First-principles data

TlBi (space group P4/mmm) | r2SCAN+rVV10 | K<sub>0</sub>: 41 GPa
PtPHSe (space group Pc) | r²SCAN | K<sub>0</sub>: 37 GPa